First-principles data

Compound; Space group; Case; Theory; Remark; Result
[CrCl(OH)3(H2O)2]⁻ anion in water; -; octahedral, quartet; B3LYP-D4/C-PCM with no outer waters; -; "bond length r(O-H) at the H bearing the most positive charge 0.971 Å; zero-point vibrational energy (ZPVE) 231.1 kJ mol⁻¹; number of atoms coordinated to Cr 6"
gaseous IrBr(CO); -; name: bromo(carbonyl)iridium; ωB97M-V//ωB97X-D3(BJ); -; "contribution of iridium 5d atomic orbitals to the molecular orbital holding the excess electron in the relaxed anion 49 %; contribution of iridium 6s atomic orbitals to the molecular orbital holding the excess electron in the relaxed anion 47 %; root-mean-square radius of the excess electron's orbital at the optimized anion geometry 1.6 Å"
one added water molecule (whole or as two hydroxyls) in amorphous Ga-Zn oxide (Ga:Zn = 1:1); -; at a site beside a void where it rests at charge 0 as two hydroxyls, with O bonded to Ga at 1.88 Å, Ga at 1.98 Å, and O bonded to Ga at 2.00 Å, Ga at 2.14 Å, Ga at 2.20 Å; HISS; "a learned potential made the glass; not checked against measurements, and a related check on crystals missed; one site in one model"; energy difference ΔE (two hydroxyls minus intact molecule) -0.12 eV
bcc Mo(110) / 9 atomic planes of O-terminated monoclinic MoO2(010) / bcc Mo(110) junction; -; listed from the bottom up, matched at 12:3:12 surface cells, strained by up to 2.8%, each crystal's close-packed rows turned from the last one's by 12° then 12°; LDA + Landauer transport; "the same calculation in r2SCAN missed its lab check on sharp joins of pure metals; an idealized interface; a layer is distorted or partly rebuilt; its magnetic state is unsure; a lower structure may exist"; "resistance–area product (RA) 3.57 fΩ m²; mean electron reflection probability 81.5 %; Landauer G/A 0.2285 ×10¹⁵ S/m²"
gas-phase reaction ZnH(iBu) → ZnH2 + Me2C=CH2; -; -; r²SCAN-D4//PBE0-D3(BJ); not checked against measurements; one-step enthalpic barrier at 298 K 149.2 kJ mol⁻¹
gas-phase reaction ZnMeBr → ZnBr + Me; -; -; a collision-limit estimate on ωB97M-V//PBE0-D3(BJ); not checked against measurements; "log10 k∞ (s⁻¹), upper bound, 200 °C -16.4; log10 k∞ (s⁻¹), upper bound, 300 °C -10.4; log10 k∞ (s⁻¹), upper bound, 400 °C -6.2"
isolated neutral Co–Au atom pair; -; lowest electronic state found, spin-unrestricted; scalar-relativistic Hartree-Fock; unlike r2SCAN's; 2M_S at R = 2.2 Å 4
capture of a free electron by vapor-phase TiF4(C2H4) with dissociation to TiF4⁻ + C2H4; -; -; r²SCAN-D4//ωB97X-D3(BJ); not checked against measurements; thermochemical threshold at 0 K -0.98 eV
Si dangling bond backed by two Si and one Ge near the SiO2/Si0.5Ge0.5(001) interface, with the Si0.5Ge0.5 strained to Si; -; 0.8 Å into the Si0.5Ge0.5 from interface 2; DFT-HSE06; "one site in one model; this method failed its lab check on Si and SiC"; effective electron correlation energy, U_eff, of the defect in charge state 0 0.85 eV
cubic BAs; -; Cl(As) defect, neutral, 2 unpaired electrons, 1e20 defects/cm³; HSE06 (partly with r²SCAN force constants) + T-matrix and Boltzmann transport; "the same calculation in r2SCAN missed its lab check; leaves out scattering by the defect's spin or reorientation; from a small supercell, whose images affect the defect strongly"; "mean inverse phonon lifetime at 1.5 THz from defect-induced force-constant changes alone 0.70 ns⁻¹; mean inverse phonon lifetime at 2 THz from defect-induced force-constant changes alone 2.9 ns⁻¹; mean inverse phonon lifetime at 3 THz from defect-induced force-constant changes alone 42 ns⁻¹; mean inverse phonon lifetime at 4 THz from defect-induced force-constant changes alone 110 ns⁻¹; mean inverse phonon lifetime at 6 THz from defect-induced force-constant changes alone 61 ns⁻¹; mean inverse phonon lifetime at 8 THz from defect-induced force-constant changes alone 69 ns⁻¹"
amorphous InGaZnO4 of low density (5.53 g/cm³); -; "O atom (bonded to 1 In, 1 Ga and 1 Zn; to 2 In, 1 Ga and 1 Zn without the defect; 2.86 Å from the defect) at interstitial H (charge -1; as a hydroxyl; nearest metals Ga at 2.4 Å, Zn at 2.5 Å, In at 3.1 Å, Ga at 3.4 Å and Zn at 3.6 Å)"; DFT-r2SCAN; "such values missed their lab check; a learned potential made the glass; metals trap two of the electrons, and in HSE06 such forms are almost never as stable as charge +1; includes a lasting rearrangement of the glass"; "¹⁷O C_Q 4.70 MHz; asymmetry parameter η of the electric field gradient tensor 0.19"
bare NiAl(110); -; Br atom (bonded to Al and 2 Ni of the surface) of reacted HBr (split into Br (on Al and Ni) and H (on Ni)), coverage 1.08 per nm²; RPBE ΔSCF on r²SCAN+rVV10 geometries; "not checked against measurements; other products may be lower"; Br 3d5/2 binding energy plus the adsorbate-free surface's work function minus the 3d5/2 binding energy of Br bonded to H in gaseous HBr -3.45 eV
antimony substituting for a single silicon atom 3.5 Å beneath the nickel-terminated (100) surface of delta-Ni2Si; -; axes b < a < c; rev-vdW-DF2; "this method missed its lab check on pure metals; the clean slab may be magnetic"; formation energy of substitutional Sb at the Si site relative to SbH3(g) − 3/2 H2(g) and Si(s) 0.34 eV
H-containing amorphous SiBCN (8 at.% H, simulated as Si28B24N54C8H10); -; reaction B-C + H2 → B-H + H-C of one molecule with one B-C bond, mean over 3 typical bonds; r²SCAN+rVV10; "this method missed its lab check on reaction energies; the glass is a bond-switching model; this glass's gap and easiest reactions may be those of defects"; overall reaction energy from the free gas molecule and guest-free glass to the product (negative if downhill) 0.45 eV
gaseous GeBrI2⁻; -; singlet, anion of: bromodiiodogermyl radical; ωB97X-D3(BJ); -; zero point energy (ZPE) 0.054 eV
pristine Si(001)(2×1); -; band of the scissor of SiH2 bonded to C and Ge (one mode per cell) at the reacting site after the step SiH3CH3(g) → SiH2CH3* + H* (at neighbouring atoms of two dimers in one row (bare Si and bare Ge)), 2.4 nm² cell; DFT-PBEsol; "not checked against measurements; the product may have lower forms"; absolute IR intensity A per cell (E-field perpendicular to the surface) 12 km/mol
cubic Al3Sc; No. 221; Ru(Sc) defect; optB86b-vdW on r²SCAN geometries; not checked against measurements; E_sol(Ru), μ_Ru = E_bulk(Ru), μ_Sc = E_bulk(Sc) 1.64 eV
Si–N bond cleavage in Si(CH3)(OH)2-NHSiH3 (a cluster model of SiCN) by F⁻ in aqueous solution; -; 3 further explicit waters, etchant at 1 mol/L, associative path; DLPNO-CCSD(T)/CBS//B3LYP-D4 plus ωB97M-V/SMD solvation; "this method missed its lab check; ωB97M-V's Si-N barriers are far below those from measured etch rates"; "ΔG‡ at 25 °C (maximum rise in G from the reactants or any prior minimum) 81.9 kJ mol⁻¹; log10(k_Eyring/s⁻¹) per bond at 25 °C with 1 mol/L etchant -1.6"
third transition state in the aqueous cleavage of the Si-Si bond of Si(OH)3-SiH3 (a cluster model of silicon) by F⁻; -; "3 further explicit waters, etchant at 1 mol/L, associative path; at this point: H transfer"; ωB97M-V/SMD//B3LYP-D4; -; "IAO partial charge of the central Si 1.96 e; IAO atomic charge on the departing Si atom -0.05 e"
orthorhombic ZrO2; No. 29; Ag(Zr) defect, in the growth that favours it most, with chemical potentials relative to the elements of 0 eV for Ag and -8.99 eV for Zr; r²SCAN with HSE06 band edges; not checked against measurements; "formation energy at the VBM for charge state +1 3.07 eV; formation energy at the VBM for charge state 0 3.85 eV; formation energy at the VBM for charge state -1 5.16 eV; formation energy at the VBM for charge state -2 7.17 eV; formation energy at the VBM for charge state -3 10.08 eV; formation energy (EF = Eg/2) 1.67 eV"
fluorinated monoclinic HfO2(-111), with 18.3 F per nm²; -; one impact of a neutral 25 eV Ar atom, incident along the normal, aimed at a point 0.1 Å from the highest Hf atom, on a line that passes 0.54 Å from F 1.8 Å above the top and 0.10 Å from Hf at the top, slab at 0 K, at the moment of the greatest force on the projectile; RPBE on r²SCAN geometries; "not checked against measurements; one trajectory, not a mean"; PE vs. resting slab + distant projectile 9.49 eV
amorphous Si3N4 surface with 4.3 NH2 nm⁻² and 4.3 NH nm⁻²; -; reaction NH2* + imidazole → N2C3H3* + NH3, 1.16 nm² cell; ωB97M-V//r²SCAN+rVV10; "r2SCAN+rVV10 missed its lab check on barriers; its edge-sharing tetrahedra may be unusually reactive; one patch of a glass that a learned potential made; other bonds change too; the slab has a lower form"; "transition-state energy relative to the adsorbed state 1.64 eV; apparent barrier (transition state vs. separated reactants) 0.68 eV"
H⁺ attached to O at the 180° (110) DW in polar o-phase Hf0.5Zr0.5O2 (Pca2_1); -; with the tetragonal pattern reversed and the polar layers in register, cations ordered in planes that alternate along c, charge +1, defect at (0.25, 0.25, 0.25) of the non-polar parent's cell, 4-fold O site, one defect per 74 Å² of wall, wall moving with oxygen crossing the cation plane; r²SCAN on r²SCAN+rVV10 geometries; "not checked against measurements; depends on the cell's width"; ΔE‡ for motion of the undefected domain wall, same area of wall 0.262 eV
isolated neutral B–Cd atom pair; -; lowest electronic state found, spin-unrestricted; scalar-relativistic r²SCAN; -; "2M_S at R = 0.9 Å 3; 2M_S at R = 1 Å 3; 2M_S at R = 1.1 Å 3; 2M_S at R = 1.2 Å 3; 2M_S at R = 1.3 Å 3; 2M_S at R = 1.4 Å 3"